## La2RhTe (P21/m, No. 11)
r2SCAN+rVV10 results
optical dielectric constant (real part, 633 nm): 8.2
imaginary relative permittivity (2nk) at 633 nm: 11

## Pt9Sn2Y (P4/mmm, No. 123)
r2SCAN results
optical dielectric constant (real part, 633 nm): 17
imaginary relative permittivity (2nk) at 633 nm: 31

## Mo2PtTi3 (P4/mmm, No. 123)
r2SCAN results
optical dielectric constant (real part, 633 nm): -7.9
imaginary relative permittivity (2nk) at 633 nm: 24

## MgY2 (P4/mmm, No. 123)
r2SCAN results
optical dielectric constant (real part, 633 nm): 0.25
imaginary relative permittivity (2nk) at 633 nm: 14

## Ga5Pd (I4/mcm, No. 140)
r2SCAN results
optical dielectric constant (real part, 633 nm): -12
imaginary relative permittivity (2nk) at 633 nm: 45

## GaInLa2Pd4 (P-3m1, No. 164)
r2SCAN results
optical dielectric constant (real part, 633 nm): -4.4
imaginary relative permittivity (2nk) at 633 nm: 8.3

## AsB2Ru5Sc2 (P4/mbm, No. 127)
r2SCAN results
optical dielectric constant (real part, 633 nm): 9.3
imaginary relative permittivity (2nk) at 633 nm: 19

## Ag5Au4In (C2/m, No. 12)
r2SCAN results
optical dielectric constant (real part, 633 nm): -16
imaginary relative permittivity (2nk) at 633 nm: 5.6